C2 Ge1 Pb2 Si1 (P3m1) was studied in DFT (LDA), where its bulk modulus equals 65 GPa.